{"formula": "monoclinic hafnium oxide", "sg": "P2_1/c, monoclinic", "case": "complex formed by barium incorporated on the hafnium sublattice and barium incorporated on the hafnium sublattice (BaHf–BaHf), charge -1, spin 1/2, about C1 symmetry, nucleus: Hf with 7 O at 2.07 to 2.32 Å, 3.79 Å from the atom with the most spin", "xc": "DD-PBE0 on HSE06 geometries", "remark": "this charge is never the stable one", "net spin on the atom (in its Voronoi cell) [electrons]": 0.011}
{"formula": "hexagonal Ti2AlC", "sg": "P6_3/mmc, hexagonal", "case": "lanthanum incorporated on the aluminum sublattice (LaAl)", "xc": "r²SCAN", "Bader charge of La [e]": 0.14, "magnetic moment of La [μB]": 0, "relaxation volume [Å³]": 10.4, "shortest La-Ti distance [Å]": 2.94, "shortest La-Al distance [Å]": 3.21}
{"formula": "an In dangling bond (backed by two P and one O) with Si in place of the In near the interface of Al2O3 on In-terminated InP(001)", "case": "0.3 Å into the InP from interface 2, the lower cation-terminated (001) face of InP against Al2O3", "xc": "r²SCAN", "remark": "one site in one model; one charge is only metastable; the defect moves or rebonds away from this site; a nearby site is lower; a lower state of another sort isn't counted; the same calculation in HSE06 missed its lab check", "transition level above valence band of InP (+1/0) [eV]": 2.57}
{"formula": "unpassivated TiN(100) surface", "case": "reaction SiH2I2 → SiH2I* + I* (dissociative adsorption), 1.16 nm² cell", "xc": "RPBE//r2SCAN+rVV10", "remark": "r2SCAN+rVV10 missed its lab check on barriers; a barrierless path may exist; its electronic state is in doubt", "activation barrier (from the adsorbed state) [eV]": 0.19, "transition-state energy (relative to the separated reactants) [eV]": -0.91, "reverse barrier [eV]": 0.05}
{"formula": "loss of one H atom from adsorbed CH2CNH to the Al/Ru-terminated RuAl(110) surface, leaving CH2CN* and H*", "xc": "optB88-vdW//rev-vdW-DF2", "remark": "the same calculation in rev-vdW-DF2 missed its lab check", "activation barrier from the adsorbed reactant [eV]": 1.34, "energy of the transition state relative to the gas-phase reactant [eV]": -1.15}
{"formula": "cubic indium arsenide (InAs)", "sg": "F-43m, cubic", "case": "in shear on (110) along [001], other stresses relaxed", "xc": "r²SCAN", "strain energy (at 1.4% shear strain) [meV/atom]": 0.7, "strain energy (at 3.5% shear strain) [meV/atom]": 4.2, "strain energy (at 7% shear strain) [meV/atom]": 16.8, "strain energy (at 10.5% shear strain) [meV/atom]": 37.8, "strain energy (at 14% shear strain) [meV/atom]": 67.6, "strain energy (at 17.5% shear strain) [meV/atom]": 105.9}
{"formula": "TiSi2", "sg": "Cmcm", "case": "dissolved Ca, rich limits set by the pure elements or spontaneous vacancies, ignoring other compounds", "xc": "optB86b-vdW on r2SCAN geometries", "remark": "the same calculation in r2SCAN missed its lab check", "equilibrium activation energy of diffusion by Si vacancies, from its most stable site (Ti-rich) [eV]": 0.37, "equilibrium activation energy of diffusion by Si vacancies, from its most stable site (Si-rich) [eV]": 3.17}
{"formula": "first-order saddle point on the gas-phase protolysis pathway from AlF3 + HBr to AlBrF2 + HF", "case": "singlet path", "xc": "ωB97X-D3(BJ)", "Al-F distance (breaking bond) [Å]": 1.77, "Al-F Mayer bond order (breaking bond)": 0.75, "H-Br distance (breaking bond) [Å]": 1.62, "H-Br Mayer bond order (breaking bond)": 0.59, "Al-Br distance (forming bond) [Å]": 2.45, "Al-Br Mayer bond order (forming bond)": 0.66}
{"formula": "corundum (alumina)", "case": "platinum incorporated on the aluminum sublattice (PtAl), net spin 1 μB at charge -2 and 0 μB at charge -3", "xc": "HISS", "remark": "one charge is never the lowest (negative U); such barriers missed their lab check, and real ones can be far lower", "classical capture barrier from the configuration-coordinate curves (electron capture at charge -2) [eV]": 0.11, "Marcus capture barrier (electron capture at charge -2) [eV]": 0.08}
{"formula": "reaction of HF with SiF3–OSiH3 (model compound for SiO2) that cleaves the Si–O linkage in aqueous solution", "case": "2 further explicit waters, etchant at 1 mol/L, associative path", "xc": "ωB97M-V/SMD//B3LYP-D4", "remark": "this method missed its lab check", "Gibbs energy of the product complex relative to the separated reactants (25 °C) [kJ/mol]": 9.3}
{"formula": "H/Si(110) (H-capped everywhere but the reacting site)", "case": "those unreacted Si-H bonds that were held in place (8 per cell) around the step SiH2Cl* → SiH* + HCl(g) (at two bonded surface atoms (Ge-SiH2Cl and Ge-H)), 1.3 nm² cell", "xc": "finite-field PBEsol", "remark": "not checked against measurements; each bond is taken as a local mode", "summed infrared intensity of their stretches (before the step, field normal to the surface) [km/mol]": 43}
{"formula": "adsorbate-free Co(0001)", "case": "band of the bend of CH bonded to two C (mixed with the bend of CH bonded to two C and two Co; the highest in wavenumber of 3 such; one mode per cell) at the reacting site after the step aniline → NHPh* + H* (aniline dissociates at a bond to H), 0.8 nm² cell", "xc": "r2SCAN+rVV10", "remark": "such values missed their lab check in r2SCAN+rVV10; the product may have lower forms", "harmonic wavenumber [cm-1]": 988}
{"formula": "polar Pca2₁ phase of Hf0.75Zr0.25O2 with 3.12 cat.% Ca and compensating vacancies on 1.56% of O sites", "case": "stress-free, one quasi-random Hf23Zr8CaO63 cell", "xc": "r2SCAN+rVV10", "effective coordination number of O": 3.4, "mean bond length of O [Å]": 2.133}
{"formula": "cubic hafnium carbide (HfC)", "sg": "Fm-3m, cubic", "case": "in shear on (001) along [110], other stresses relaxed", "xc": "r²SCAN", "strain normal to the plane (at 21% shear strain) [%]": 1.6, "strain normal to the plane (at 24.5% shear strain) [%]": 2.5, "strain normal to the plane (at 28% shear strain) [%]": 3.6, "strain normal to the plane (at 31.5% shear strain) [%]": 4.8}
{"formula": "a 4-atom Pd cluster on Rh(111)", "case": "lowest form found, unreacted with the surface", "xc": "r2SCAN+rVV10", "remark": "this method missed its lab check; a larger cell may hold a lower, longer shape; the slab's magnetism may be an artefact", "binding energy per atom against isolated adatoms (positive if bound) [eV]": 0.33, "energy to detach one atom as an isolated adatom [eV]": 0.53, "binding energy per atom against free atoms (positive if bound) [eV]": 4.04, "energy to split into adsorbed clusters of 2 and 2 atoms [eV]": 0.75}
{"formula": "gallium zinc oxide (amorphous, 2 Ga per 1 Zn)", "case": "O atom (bonded to 2 Ga and 1 Zn; 2.77 Å from the defect) (the lower in coupling of 2 such) at interstitial H (charge -1; as H on metal; nearest metals Ga at 1.6 Å, Ga at 2.7 Å, Zn at 3.0 Å, Zn at 3.0 Å and Ga at 3.1 Å)", "xc": "r²SCAN", "remark": "such values missed their lab check; a learned potential made the glass; usually not the lowest form at this charge", "quadrupole coupling C_Q of ¹⁷O [MHz]": 5.37, "field-gradient asymmetry η": 0.65}
{"formula": "reaction AlI* → Al* + I* on Al/Rh-terminated RhAl(110) precovered with 7.9 P per nm²", "case": "1.01 nm² cell", "xc": "r2SCAN+rVV10//rev-vdW-DF2", "remark": "the same calculation in rev-vdW-DF2 missed its lab check on clean surfaces' barriers; the surface itself rearranges; the layer rearranges into a lower form than its reference; the layer has a lower arrangement that the search missed; counts from the reactant's rearranged layer; the search may have missed a lower arrangement of the layer", "activation barrier from the adsorbed reactant [eV]": 1.57}
{"formula": "TiN/o-Hf0.5Zr0.5O2/TiN stack in short circuit ((001)-oriented Pca2_1 film, Ti-terminated (111) electrodes)", "case": "8 cation planes thick, ordered alloy, rock-salt TiN strained to fit the film, abrupt single-domain model, polarization counted from cubic fluorite, with 1/2 O added and 1/2 H added for each outermost cation at its top interface, polarized away from the top interface", "xc": "r2SCAN+rVV10", "remark": "not checked against measurements; the film became distorted at an interface", "out-of-plane electric field in the film (negative if it opposes the polarization) [MV/cm]": -2.4}
{"formula": "OsAl", "sg": "Pm-3m", "case": "P migration by the interstitial mechanism", "xc": "RPBE + harmonic transition-state theory on rescaled r2SCAN geometries and vibrations", "remark": "not checked against measurements; most of the impurity would be trapped at vacancies, so a measured diffusivity would be lower", "log10 of the diffusivity in m²/s (100 °C)": -13.1, "log10 of the diffusivity in m²/s (400 °C)": -10.0, "log10 of the diffusivity in m²/s (800 °C)": -8.5, "activation energy of diffusion (Arrhenius slope at 400 °C) [eV]": 0.52, "log10 of the diffusion prefactor D0 in m²/s (400 °C)": -6.1}
{"formula": "C", "sg": "Fd-3m", "case": "Se on C's site, charge +1, spin 1/2, about Cs symmetry, nucleus: Se with 4 C at 1.79 to 1.84 Å, part of the defect and with the most spin", "xc": "r2SCAN on HSE06 geometries", "remark": "the isotropic part lacks core polarization; in a test radical the isotropic part was over 25% off the all-electron value", "isotropic ⁷⁷Se hyperfine coupling a [MHz]": 1525, "axial ⁷⁷Se hyperfine coupling b (A∥ = a + 2b) [MHz]": 150}
{"formula": "fluorine-terminated m-HfO2(-111) with a F surface density of 18.3 nm⁻²", "case": "reaction Hf(NH2)2* + F* + NH3(g) → Hf(NH2)3* + HF(g) at a top Hf atom (originally bonded to 6 F; already out on the surface, 6.3 Å from its lattice site), in a rebuilt form of the surface, 1.31 nm² cell", "xc": "r2SCAN+rVV10", "remark": "not checked against measurements; the surface has many rebuilt forms, and lower ones may exist; the surface is metastable, as it has a lower form", "reaction energy of the ligand's uptake [eV]": 0.70}
{"formula": "cubic ordered Mg0.125Zn0.875Se", "sg": "F-43m, cubic", "case": "potassium incorporated on the magnesium sublattice (KMg), an ordered alloy", "xc": "r²SCAN", "distance from the K atom to its nearest neighbour, Se (charge +1) [Å]": 2.90, "displacement of the K atom from the lattice site (charge +1) [Å]": 1.17, "distance from the K atom to its nearest neighbour, Se (charge 0) [Å]": 2.79, "displacement of the K atom from the lattice site (charge 0) [Å]": 0.56, "distance from the K atom to its nearest neighbour, Se (charge -1) [Å]": 2.84, "displacement of the K atom from the lattice site (charge -1) [Å]": 0.28}
{"formula": "zinc-blende silicon carbide", "case": "antimony–vacancy pair moving on the silicon sublattice, path: the lowest for long-range travel, charge 0", "xc": "r²SCAN", "remark": "not checked against measurements", "lowest principal value of the saddle's elastic dipole less the ground state's orientation average (positive if it expands the crystal) [eV]": 2.9, "middle principal value of the saddle's elastic dipole less the ground state's orientation average (positive if it expands the crystal) [eV]": 17.9, "highest principal value of the saddle's elastic dipole less the ground state's orientation average (positive if it expands the crystal) [eV]": 27.4}
{"formula": "a-InGaZnO (In:Ga:Zn = 2:1:1)", "case": "O atom (bonded to 1 In, 1 Ga and 1 Zn at 1.81 to 2.05 Å), defect-free, quenched sample 8", "xc": "LAK on r2SCAN geometries", "remark": "such values missed their lab check; a learned potential made the glass", "quadrupole coupling C_Q of ¹⁷O [MHz]": 4.07}
{"formula": "otherwise clean GaAs(111)B-2×2", "case": "reaction C(CH3)3* → H* + CH2C(CH3)2(g) (β-hydride elimination; the group's β H atom goes to the As atom that bore the alkyl) at two atoms of one trimer (As-C(CH3)3 and bare As), 1.66 nm² cell", "xc": "transition-state theory on rev-vdW-DF2//r2SCAN+rVV10", "remark": "not checked against measurements; other bonds change too", "log10 of the rate constant of crossing the barrier in s⁻¹ (from the start of the path, 400 °C)": 6.7, "log10 of the rate constant of crossing the barrier in s⁻¹ (from the start of the path, 550 °C)": 8.1, "log10 of the rate constant of crossing the barrier in s⁻¹ (from the start of the path, 700 °C)": 9.2}
{"formula": "α-cristobalite SiO2(101) slab bearing 4.9 single silanols (≡Si-OH) per square nanometer of surface", "case": "band of the O-H stretch of OH bonded to Zr (one mode per cell) at the reacting site after the step Zr-O-H* + Hf(NMe2)4 → Zr-O-Hf(NMe2)3* + HNMe2 (earlier: ZrCl4 binds at O-H and loses Cl as HCl, then H2O replaces the grafted group's Cl with OH, releasing HCl (three times)), 1.6 nm² cell", "xc": "rev-vdW-DF2", "remark": "such values missed their lab check in r2SCAN+rVV10; the product may have lower forms", "harmonic wavenumber [cm-1]": 3726}
{"formula": "aluminum nitride (AlN)", "case": "cobalt incorporated on the aluminum sublattice (CoAl), charge +1, spin 5/2, about C3v symmetry, nucleus: Al with 4 N at 1.88 to 1.92 Å, 3.13 Å from the atom with the most spin, mean of 6 alike", "xc": "r2SCAN on HSE06 geometries", "quadrupole coupling eQVzz/h of ²⁷Al [MHz]": 3.70, "net spin on the atom (in its Voronoi cell) [electrons]": 0.013}
{"formula": "layered Ruddlesden-Popper perovskite Ca5Sn4O13", "case": "stress-free, space group Cmc21, the ideal Ruddlesden-Popper cell's axes a ≤ b", "xc": "GGA-PBEsol", "remark": "the same calculation in PBEsol on the r2SCAN+rVV10 structure missed its lab check", "optical permittivity along a": 4.27, "optical permittivity along b": 4.27, "optical permittivity along c": 4.20}
{"formula": "amorphous Ga2O3 (a-Ga2O3)", "case": "Ga atom (bonded to 4 O; 3.98 Å from the defect) at interstitial H (charge -1; as H on metal; nearest metals Ga at 1.6 Å, Ga at 2.0 Å, Ga at 3.1 Å, Ga at 3.6 Å and Ga at 3.6 Å)", "xc": "r²SCAN", "remark": "such values missed their lab check; a learned potential made the glass; usually not the lowest form at this charge", "quadrupole coupling C_Q of ⁷¹Ga [MHz]": -11.6, "field-gradient asymmetry η": 0.32}
{"formula": "MgZnO2 in space group Pmc2₁ doped to 1.3×10²¹ cm⁻³ with Zr on the Mg sublattice (6.25% of sites)", "case": "ordered alloy, periodic array of neutral dopants, at the undoped r2SCAN lattice, no spin-orbit coupling", "xc": "r²SCAN", "remark": "not checked against measurements", "Fermi level above the conduction band edge (undoped host with as many electrons in jellium) [eV]": 1.576}
{"formula": "a-InGaZnO (In:Ga:Zn = 2:1:3)", "case": "Zn atom (bonded to 3 O; to 4 O without the defect; 2.57 Å from the defect) at an O vacancy (charge +2; the missing O was bonded to 1 Ga and 3 Zn; nearest metals Zn at 2.2 Å, Ga at 2.2 Å, Zn at 2.2 Å, Zn at 2.6 Å and Ga at 3.2 Å)", "xc": "r²SCAN", "remark": "such values missed their lab check; a learned potential made the glass; includes a lasting rearrangement of the glass", "quadrupole coupling C_Q of ⁶⁷Zn [MHz]": 54.8, "field-gradient asymmetry η": 0.47}
{"formula": "gaseous MoOCl3", "case": "name: trichlorooxomolybdenum", "xc": "binary-encounter-Bethe (BEB) theory on G0W0 levels//ωB97X-D3(BJ)", "remark": "not checked against measurements", "electron-impact ionization rate coefficient (Maxwellian electrons, kT = 2 eV) [m³/s]": 2.6e-16, "electron-impact ionization rate coefficient (Maxwellian electrons, kT = 3 eV) [m³/s]": 2.6e-15, "electron-impact ionization rate coefficient (Maxwellian electrons, kT = 5 eV) [m³/s]": 1.9e-14, "electron-impact ionization rate coefficient (Maxwellian electrons, kT = 10 eV) [m³/s]": 1.1e-13}